formula  symmetry  system  functional  remark  mean transverse strain [%]
D022 TiAl3  I4/mmm  -2.4% uniaxial strain along [110]  PBE  -  0.264
rhombohedral octalithium plumbate  R-3  +0.8% [0001] uniaxial strain  PBEsol  -  -0.177
tetragonal PbZrBa<sub>2</sub>O<sub>6</sub>  P4/mmm  +2% [001] uniaxial strain  PBEsol  -  -0.412
hcp nickel  -  -0.8% [1-100] uniaxial strain  PBEsol  -  0.237
trigonal LuYLa<sub>2</sub>O<sub>6</sub>  P3m1  +1% [11-20] uniaxial strain  PBE  -  -0.443
ScBiAl2O6  R3  +1.6% uniaxial strain along [1-100]  PBE  -  -0.444
trigonal Al<sub>3</sub>P<sub>2</sub>As  P3m1  +0.75% [1-100] uniaxial strain  PBE  -  -0.181
trigonal Al<sub>2</sub>In<sub>3</sub>ScN<sub>6</sub>  P3m1  +3% [0001] uniaxial strain  PBEsol  -  -0.809
CoAuAl3  P3m1  +1% uniaxial strain along [0001]  LDA  -  -0.241
tetragonal ZnAuMn<sub>2</sub>  P4/mmm  +2.25% [110] uniaxial strain  PBE  not the ground state  -0.776
MoVS4  P-6m2  -1% uniaxial strain along [1-100]  rev-vdW-DF2  -  0.207
Ga2TeSe  P-6m2  -2% uniaxial strain along [1-100]  PBE+D3(BJ)  -  0.498
trigonal AlGaNAs  P3m1  +2.4% [11-20] uniaxial strain  PBEsol  -  -0.674
Mn3NiN  Pm-3m  -1.5% uniaxial strain along [001]  PBEsol  doubtful  0.411
hexagonal Fe<sub>4</sub>Zr<sub>3</sub>Sb<sub>2</sub>  P-62m  +3% [11-20] uniaxial strain  PBEsol  -  -0.873
YInN2  P4/nmm  +0.8% uniaxial strain along [110]  PBE  -  -0.196